cubic PdFe intermetallic in Pm-3m by DFT (PBE) (remark: not the ground state) => enthalpy of formation 0.06 eV/atom
hexagonal tantalum titanium selenide TaTiSe4 in P-6m2 by r2SCAN+D3(BJ) => enthalpy of formation -1.05 eV/atom
monoclinic Ga4GeS8 in C2/m by DFT (r2SCAN) (remark: doubtful: it includes the strain energy of another functional's geometry) => enthalpy of formation -0.58 eV/atom
orthorhombic Pd3AuCu4 intermetallic in Pmm2 by DFT (PBEsol) => enthalpy of formation -0.09 eV/atom
monoclinic GeSe2O6 in P21/c by MACE-MPA-0 (machine-learned potential) => enthalpy of formation -1.21 eV/atom
tetragonal Ru2Co5Ni intermetallic in P4/mmm by DFT (PBEsol) => enthalpy of formation 0.12 eV/atom
trigonal Mg2SiO4 in P-3m1 by PBE+D3 (remark: doubtful: it includes the strain energy of another functional's geometry) => enthalpy of formation -2.84 eV/atom [experimental value: Mg2SiO4 (Pnma): formation enthalpy -2174 kJ/mol (298 K)]
orthorhombic potassium magnesium manganese fluoride KMgMnF6 in Imma by PBE+U => enthalpy of formation -3.23 eV/atom